First-principles data

Calculations on Ga<sub>3</sub>AlAs<sub>2</sub>Sb<sub>2</sub> (P3m1, no. 156) with optPBE-vdW yield a single-crystal elastic constant C44 of 25.58 GPa, a Poisson's ratio ν<sub>H</sub> in the Hill approximation of 0.247, a hardness (Vickers, empirical estimate) of 4.669 GPa, a longitudinal wave velocity of the polycrystalline aggregate of 4.368 km/s, an aggregate shear-wave velocity V<sub>S</sub> of 2.531 km/s and a θ<sub>D</sub> from elastic constants of 278.5 K. With HSE06 hybrid DFT, we obtain for Li<sub>2</sub>TlGaTe<sub>4</sub> (I-4, no. 82) ([001] axis strained by +2%, remaining dimensions unchanged) a calculated min. direct gap of 1.696 eV. Calculations on Rb<sub>2</sub>NaZnF<sub>6</sub> (Fm-3m, no. 225) with HSE06 hybrid DFT yield a calculated E<sub>gap</sub> of 0.00 eV. With BEEF-vdW, we obtain for CaMgAgAuZn (C222<sub>1</sub>, no. 20) a density of states within about 0.4 eV of the Fermi energy of 0.462 states/eV per atom and a ΔE<sub>mix</sub> vs. I-4m2 CaMgAu<sub>2</sub>Zn and I-4m2 CaMgAg<sub>2</sub>Zn of -1.933 meV atom⁻¹. Calculations on Y2O2Te (I4/mmm) with HSE06 hybrid DFT yield a calculated E<sub>gap</sub> of 1.69 eV. With PET-OMat-S+D3(BJ) (machine-learned potential), we obtain for CdHgZn<sub>3</sub>S<sub>5</sub> (R3m, no. 160) an arithmetic mean of the Voigt and Reuss shear moduli of 24.41 GPa, an isotropic Young's modulus in the Voigt–Reuss–Hill (VRH) scheme of 65.27 GPa, a single-crystal elastic constant C11 of 95.73 GPa, a single-crystal elastic constant C12 of 50.54 GPa, a single-crystal elastic constant C13 of 46.37 GPa and a single-crystal elastic constant C33 of 124.8 GPa. Calculations on MgRuIrAl (F-43m, no. 216) with GGA-PBEsol yield a lowest q = 0 optical phonon frequency ν<sub>opt</sub> (minus sign if imaginary) of 143.3 cm-1, an electron-phonon mass enhancement parameter λ of 0.419 and a mean free path of electrons at 300 K of 6.828 nm. With AM05, we obtain for ScZrRuCu (F-43m, no. 216) (lattice parameters set to ScZrRuIr values) a density of states within about 0.2 eV of the Fermi energy of 0.666 states/eV per atom. With r2SCAN meta-GGA, we obtain for CoNi<sub>2</sub>Ag (R-3m, no. 166) (remark: without LO-TO splitting) a maximum zone-center phonon frequency (no LO-TO splitting) of 288 cm-1. With rVV10, we obtain for SnBr<sub>2</sub>I<sub>2</sub> (C2/c, no. 15) (at 3 GPa) a lowest q = 0 optical phonon frequency ν<sub>opt</sub> (minus sign if imaginary) of 29.55 cm-1. With HISS, we obtain for BaSrCuAg (F-43m) (remark: without LO-TO splitting) a maximum zone-center phonon frequency (no LO-TO splitting) of 106 cm-1. With r2SCAN meta-GGA, we obtain for Ca<sub>4</sub>LaY<sub>3</sub>Zn<sub>4</sub> (Cm, no. 8) a cell volume per atom of 28.8 Å3/atom.